First-principles data

monoclinic ZrO2, Mg substituting for Zr complexed with an O vacancy defect, charge 0, on the O site with 3 Zr at 2.05 to 2.16 Å, atom: Mg with 6 O at 2.03 to 2.28 Å, part of the defect
functional: HSE06 ΔSCF on r2SCAN geometries
remark: such values missed their lab check, which had only other elements; the frozen core may make Mg's shifts 10 to 20% too large
core-level Mg 2p binding-energy shift (relative to Mg on Zr's site at charge -2): 0.41 eV

low quartz (SiO2), Mg substituting for Si complexed with an O vacancy defect, charge 0, atom: Mg with 3 O at 1.82 to 1.84 Å, part of the defect
functional: r2SCAN ΔSCF
remark: such values missed their lab check, which had only other elements; an unsure alignment; the frozen core may make Mg's shifts 10 to 20% too large
core-level Mg 2p binding-energy shift (relative to Mg on Si's site at charge -2): 2.94 eV
initial-state part of the Mg 2p shift (relative to Mg on Si's site at charge -2): 2.77 eV

MgO [Fm-3m, cubic], S substituting for O, charge 0, atom: Mg with 5 O at 1.97 to 2.15 Å and 1 S at 2.28 Å, 2.3 Å from the defect
functional: r2SCAN ΔSCF
remark: such values missed their lab check, which had only other elements; the frozen core may make Mg's shifts 10 to 20% too large
core-level Mg 2p binding-energy shift (relative to the perfect crystal): -0.13 eV
initial-state part of the Mg 2p shift (relative to the perfect crystal): 0.03 eV
final-state (screening) part of the Mg 2p shift (relative to the perfect crystal): -0.16 eV